Calculated properties

SnSi6C2Ge5 in R3m by MACE-MPA-0 (machine-learned potential) → shear modulus (Hill average) 36.16 GPa, Young's modulus (Hill average) 94.70 GPa, elastic constant C11 137.0 GPa, elastic constant C12 64.47 GPa, elastic constant C13 47.94 GPa, elastic constant C33 150.3 GPa
ordered MnAl0.5In1.5 in Fmmm by PET-OMat-S (machine-learned potential) → shear modulus (Hill average) 45.39 GPa, Young's modulus (Hill average) 112.9 GPa, highest zone-centre vibration of the computed cell 296.5 cm⁻¹, Poisson's ratio (Hill average) 0.243, longitudinal speed of sound in a polycrystal 4.445 km/s, transverse speed of sound in a polycrystal 2.588 km/s